Calculated properties

Fe$_{2}$GeO$_{5}$ (010) (Cmcm), film thickness 9.8 Å by r2SCAN -> magnetic moment 1.24 μB per atom
IrInO4 (I41md), (110) surface, 4.6 Å film by PBEsol -> electron affinity 6.13 eV
TiAl$_{4}$GeO$_{10}$ (Amm2), substitutional Si on the Al site (site 2 of 2), 12.5% Si substitution by HSE06 -> theoretical widest gap near the Fermi level 3.674 eV, theoretical gap between filled and empty levels 1.233 eV, net spin moment of the cell 1 μB, largest spin moment on one atom 0.849 μB
Ga$_{2}$Ni$_{2}$YMg (10-10) (P-3m1), film thickness 3.6 Å by vdW-DF2 (remark: doubtful: it includes the strain energy of another functional's geometry) -> surface energy 1.09 J/m²
Bi$_{2}$ZnSr$_{6}$ (10-10) (P-62m), film thickness 15.3 Å by LDA (remark: doubtful: it includes the strain energy of another functional's geometry) -> surface energy 0.64 J/m²
half-Heusler PtTiGe (F-43m), substitutional Pb on the Ge site, 1/8 substitution by PBEsol -> substitution energy 1.46 eV
AlIr$_{4}$ (100) (I4/m), film thickness 9.0 Å by PBEsol -> density of states within about 0.2 eV of the Fermi level 0.916 states/eV per atom
Rh$_{3}$Nb$_{13}$ (Amm2), neutral Nb monovacancy (site 5 of 7), supercell size: 32 atoms, chemical potential limit: Nb-rich by r2SCAN -> formation energy 3.21 eV
Tl$_{2}$AgAsSe$_{4}$ (P1) by optB88-vdW -> theoretical widest gap near the Fermi level 0.920 eV, theoretical gap between filled and empty levels 0.920 eV
Mo$_{2}$SSe$_{3}$, isolated sheet by r²SCAN+D3(BJ) (remark: doubtful) -> ionization energy 5.85 eV
MoGeSi (P4/mmm) by HSE06 -> theoretical band gap 0.00 eV
L10 NiCo (110), film thickness 10.3 Å by TM -> work function 4.81 eV
ZnIr$_{5}$Nb$_{4}$ (110) (P4/mmm), film thickness 8.1 Å by HSE06 -> work function 4.55 eV
Al$_{4}$ZnMgO$_{8}$ (R3m), neutral Zn monovacancy, 56-atom supercell, elemental reference states by r2SCAN -> formation energy 5.60 eV
Al$_{2}$CuIr (Cmme), substitutional Cd on the Ir site, 1/8 substitution by r2SCAN -> density of states within about 0.4 eV of the Fermi level 0.223 states/eV per atom
monoclinic ZnAs$_{2}$, substitutional Ni on the Zn site (site 1 of 2), 1/8 substitution by PBEsol (remark: doubtful) -> net spin moment of the cell 0.155 μB, largest spin moment on one atom 0.070 μB
Sn$_{4}$CuAuNi$_{2}$ (P-3m1), substitutional Cd on the Sn site (next to 3 Cu and 3 Ni), 1/16 substitution by PBEsol -> density of states within about 0.4 eV of the Fermi level 0.457 states/eV per atom
PbPoMnO6 (P312) by r2SCAN -> theoretical widest gap near the Fermi level 0.359 eV, theoretical gap between filled and empty levels 0.359 eV
Ba2MgGa7 (P-4m2), Sn substituting for Mg, 1 in 4 by r²SCAN+D3(BJ) -> density of states within about 0.4 eV of the Fermi level 0.255 states/eV per atom
Mn$_{3}$Ti$_{2}$Te$_{4}$ (Cm) by PBEsol+DMFT -> largest lasting moment of a d shell in the paramagnet 2.981 μB, largest instantaneous moment of a d shell 3.279 μB
Zr$_{4}$HfSe$_{10}$ (C2/m), isolated sheet, 2-layer slab by SCAN+rVV10 -> theoretical band gap 0.74 eV
Co$_{3}$ZrSi$_{2}$ (P6/mmm), neutral C interstitial defect, 36-atom simulation cell by PBEsol -> density of states within about 0.4 eV of the Fermi level 0.636 states/eV per atom
AgCs$_{5}$Br$_{4}$ (I4/mmm) by PBEsol+D3 (remark: doubtful: it includes the strain energy of another functional's geometry) -> formation energy -1.71 eV per atom
ZnCo$_{3}$ (R-3m) by PBEsol -> lattice constant a 2.501 Å, lattice constant c 24.30 Å, density 9.168 g/cm³, mean distance to the nearest neighbour 2.439 Å, shortest distance between two atoms 2.419 Å